Simulation summary

We ran r2SCAN + one-dimensional multiphonon theory with HSE06 coupling on the V_{As} defect in GaAs (net magnetization 1 μB (q = 0), 0 μB (q = -1)) (remark: one charge is never the lowest (negative U); one vibration describes it poorly; such values missed their lab check badly, and real capture can be far faster) and found that its direct MPE electron capture cross section at 300 K (initial charge 0) is 6.5e-15 cm².
When the reaction 3 RhF6(g) + 17/6 Si3H8(g) → Rh3Si4(s) + 9/2 SiF4(g) + 34/3 H2(g) is calculated with RPBE//rev-vdW-DF2 (remark: this method missed its lab check, putting depositions too far uphill), the reaction energy from total electronic energies is -48.29 eV, the reaction Gibbs energy at 200 °C with all gaseous species at partial pressures of 1 bar is -53.24 eV, the reaction Gibbs energy at 300 °C with all gaseous species at partial pressures of 1 bar is -54.19 eV and the reaction Gibbs energy at 400 °C with all gaseous species at partial pressures of 1 bar is -55.14 eV.
We ran rev-vdW-DF2 on the reaction Ti(N(CH3)2)2(NH3)Cl2* → Ti(N(CH3)2)2Cl2* + NH3* on N/Ti-terminated TiN(100) (remark: this method puts whole depositions too far uphill) and found that its surface reaction energy ΔE, each adsorbate in its own cell is 0.05 eV.
We ran harmonic transition-state theory on RPBE//rev-vdW-DF2 on the reaction SiO* → O* + Si* on Mo/Si-terminated tetragonal MoSi2(110) and found that its base-10 logarithm of the forward reaction rate constant in s⁻¹ at 200 °C is 10.2, its base-10 logarithm of the forward reaction rate constant in s⁻¹ at 300 °C is 10.7, its base-10 logarithm of the forward reaction rate constant in s⁻¹ at 400 °C is 11.0, its log10 of the reverse rate constant in s⁻¹ at 300 °C, per site at unit coverages is 6.1 and its reactive sticking coefficient at 300 °C (log10) is 0.0.
We ran harmonic transition-state theory on optB88-vdW//rev-vdW-DF2 on the reaction cyclo[CCCHCHCHCHCHCH]* → CHCHCHCHCCCHCH* on Si-terminated IrSi(011) (axes b < a < c) (remark: the same calculation in rev-vdW-DF2 missed its lab check on barriers) and found that its base-10 logarithm of the forward reaction rate constant in s⁻¹ at 200 °C is 0.6, its base-10 logarithm of the forward reaction rate constant in s⁻¹ at 300 °C is 2.9, its base-10 logarithm of the forward reaction rate constant in s⁻¹ at 400 °C is 4.5 and its log10 kr (s⁻¹) for the reverse reaction at 300 °C is -1.5.
When wurtzite AlN co-doped with Zn (16.7% of cation sites) and Si (16.7% of cation sites) ((0001) film, +3% epitaxial strain, one Al₃₂Zn₈Si₈N₄₈ SQS supercell, single-domain state) is calculated with DFT-LDA (remark: not checked against measurements), the piezoelectric constant e33 is 1.93 C/m², the piezoelectric constant e31 is -0.38 C/m², the piezoelectric constant e15 is -0.17 C/m² and the e31,eff of a substrate-clamped thin film is -1.06 C/m².
When an ordered monolayer of the carboxylic acid C9H18O2 (R-COOH → RCOO* + ½ H2, R = octyl) on bare (0001)-oriented ruthenium surface (coverage 3.97 molecules nm⁻², 1 per surface cell) is calculated with BEEF-vdW on rev-vdW-DF2 geometries (remark: this kind of calculation missed its lab check; such changes were mostly too negative), the ΔWF upon coating is -1.43 eV.
When a single gas-phase pair of neutral Se and Sn atoms (pair energy minus the sum of the isolated-atom energies, lowest state found) is calculated with scalar-relativistic PBE0 (remark: not checked against measurements), the V(r = 0.3 Å) is 10169.2 eV, the V(r = 0.35 Å) is 6883.4 eV, the V(r = 0.4 Å) is 4872.1 eV, the V(r = 0.45 Å) is 3430.2 eV, the V(r = 0.5 Å) is 2467.6 eV and the V(r = 0.6 Å) is 1387.5 eV.
When the reaction BH3* + Cl* → BH2* + HCl* on Rh(111) is calculated with harmonic transition-state theory on r2SCAN+rVV10//rev-vdW-DF2 (remark: the same calculation in rev-vdW-DF2 missed its lab check on barriers; probably too high; only an estimate, as no saddle converged; the slab's lower magnetic state isn't used), the base-10 logarithm of the per-site forward rate constant in s⁻¹ at 200 °C and unit coverages is -3.0, the base-10 logarithm of the per-site forward rate constant in s⁻¹ at 300 °C and unit coverages is 0.3, the base-10 logarithm of the per-site forward rate constant in s⁻¹ at 400 °C and unit coverages is 2.6 and the log10 of the reverse rate constant in s⁻¹ at 300 °C, per site at unit coverages is 11.8.
We ran r2SCAN ΔSCF on r2SCAN+rVV10 geometries on a surface Ta atom (bonded to H and 5 N; 0.6 Å below the adsorbate-free surface's top heavy atom; one of 4 alike) beside reacted SiH4 (split into SiH2 (on N and Ta) and 2 × H (on Ta)) on clean (100) facet of the cubic polymorph of TaN (distorted structure) (0.65 nm⁻² coverage) (remark: its lab check passed, but had no case like this; the thin slab distorts; the surface is metastable, as it has a lower form; the slab is probably too thin, so it may be 0.4 eV off; other products may be lower) and found that its ΔEB(Ta 4f7/2) relative to the substrate line is -0.32 eV, its Ta 4f7/2 XPS shift due to initial-state effects, measured from the substrate's own peak is -0.44 eV and its ΔBE_final(Ta 4f7/2) vs. substrate peak is 0.12 eV.
When the F_{O} defect in sinoite (Si₂N₂O) (Cs geometry, charge q = +1) is calculated with PBEsol at r2SCAN's lattice, the mean separation of the defect's fluorine atom from 2 neighbouring silicon atoms is 1.791 Å.
We ran r2SCAN ΔSCF on r2SCAN+rVV10 geometries on a surface Si atom (bonded to 3 Si, and to O of the adsorbate; 0.3 Å below the adsorbate-free surface's top heavy atom) beside intact adsorbed AlMe2(OiPr) on clean Si(100)-p(2×2) with buckled dimers (0.85 nm⁻² coverage) (remark: its lab check passed, but had no case like this; at best metastable, as a reacted form is lower) and found that its Si 2p3/2 XPS binding energy referred to the vacuum level of the surface before adsorption and calibrated to a single measured peak is 105.12 eV, its ΔEB(Si 2p3/2) relative to the substrate line is 0.87 eV, its Si 2p3/2 XPS shift due to initial-state effects, measured from the substrate's own peak is 0.66 eV and its ΔBE_final(Si 2p3/2) vs. substrate peak is 0.21 eV.